We ran r²SCAN on La3Si2 (space group P4/mbm, #127) (along: 1 0 0) and found that its ideal strength in tension is 8.37 GPa and its tensile strain at maximum stress is 16 %.